Computed values

- cubic CoRhGa2 (space group Fm-3m, no. 225), (1 1 0) face: PBEsol surface formation energy 1.46 J/m²
- tetragonal Ta2O5 (tantalum(V) oxide) (space group I-4, no. 82), (1 1 0) face: r2SCAN surface formation energy 1.33 J/m²
- tetragonal Co5SiB2 (space group I4/mcm, no. 140), (1 1 2) face: r2SCAN surface formation energy 2.36 J/m²
- orthorhombic CuO2 (copper dioxide) (space group Pbca, no. 61), (0 0 1) face: r²SCAN+U surface formation energy 0.29 J/m²
- half-Heusler LiGaSn (space group F-43m, no. 216), (1 0 0) face: r2SCAN surface formation energy 0.66 J/m²
- CoFeN2 (space group P-4m2), (100) surface: r2SCAN surface formation energy 1.43 J/m²
- orthorhombic W2Mo2C3 (space group Pmn21, no. 31), (0 2 1) face: r2SCAN surface formation energy 3.24 J/m²
- orthorhombic NaY2S3 (space group Immm, no. 71), (1 0 5) face: r2SCAN surface formation energy 0.71 J/m²
- tetragonal CaNd2Os3Si9 (space group I4mm, no. 107), (0 0 1) face: r2SCAN surface formation energy 1.52 J/m²
- Mg3Zn16AlO(OH)20F19 (space group P1), (101) surface: r2SCAN surface formation energy 0.68 J/m²
- tetragonal CaZrN2 (space group I41/amd, no. 141), (1 0 1) face: r2SCAN surface formation energy 1.10 J/m²
- triclinic Hf12O23 (space group P1, no. 1), (2 0 -1) face: r2SCAN surface formation energy 1.24 J/m²